Computed values

Q: What does r²SCAN give for a neutral Bi vacancy (site 1 of 2) in Sr8ZnBi5 (space group I-4) (28-atom cell)?
A: The mean radial shift ⟨Δr⟩ of the defect's first neighbours (negative if inward) is 0.184 Å and the largest host-atom relaxation distance is 0.270 Å.

Q: What does r²SCAN give for the neutral v(Co) defect (next to 8 Co, 2 Fe and 2 Mn) in Co₈Fe₂MnNi (space group Cmm2) (cell size N_atoms = 36)?
A: The mean radial shift ⟨Δr⟩ of the defect's first neighbours (negative if inward) is -0.022 Å and the largest host-atom relaxation distance is 0.060 Å.

Q: What does r²SCAN give for the neutral Al(In) defect (site 1 of 3) in Al₅As₇In₃P (space group R3m) (cell size N_atoms = 48)?
A: The mean radial shift ⟨Δr⟩ of the defect's first neighbours (negative if inward) is -0.143 Å and the largest host-atom relaxation distance is 0.162 Å.

Task: estimate the r²SCAN result for a neutral Ag vacancy in TiCoAgAl (space group P4mm) (32-atom cell).
Answer: mean radial shift ⟨Δr⟩ of the defect's first neighbours (negative if inward) -0.013 Å and largest host-atom relaxation distance 0.047 Å